Crystal	System	Method	Remark	net reaction energy per atom removed [eV]
fluorinated monoclinic ZrO2(-111), with 18.0 F per nm²	reaction Zr* + 4 F* + 3 Zn(C2H5)2(g) → Zr vacancy + ZrF(C2H5)3(g) + 3 ZnF(C2H5)(g) at a top Zr atom (originally bonded to 6 F; already out on the surface, 6.4 Å from its lattice site), in a rebuilt form of the surface, 1.33 nm² cell	ωB97M-V//r2SCAN+rVV10	r2SCAN+rVV10 missed its lab check on which materials etch; the last uptake includes an O atom's return to its site; the surface has many rebuilt forms, and lower ones may exist; the surface is metastable, as it has a lower form	6.27